Calculated properties

Mg3Pt2Hg (space group P4/mmm) by r2SCAN → interband part of Im ε(ω) at a photon energy of 0.5 eV 92, interband part of Im ε(ω) at a photon energy of 0.75 eV 37, interband part of Im ε(ω) at a photon energy of 1 eV 27, interband part of Im ε(ω) at a photon energy of 1.25 eV 27, interband part of Im ε(ω) at a photon energy of 1.5 eV 17, interband part of Im ε(ω) at a photon energy of 2 eV 13
RbCeCdS3 (space group Cmcm) by HSE06 → computed minimum direct energy gap 3.38 eV
Fr4PuO5 (space group I4) by r2SCAN+rVV10 → closest Pu–O contact distance 1.99 Å, closest Fr–O contact distance 2.96 Å
Nb6VGa (space group Pm-3) by r2SCAN → average QTAIM charge of Nb 0.15 e, average QTAIM charge of V 0.14 e, average QTAIM charge of Ga -1.02 e